First-principles data

Mn₈Fe₃NiAs₄ [P4̄3m] was studied in r2SCAN meta-GGA (remark: doubtful: it includes the strain energy of another functional's geometry), where its alloy formation enthalpy from the F4̄3m parent compounds Mn₂FeAs and Mn₂NiAs equals 18.49 meV per atom.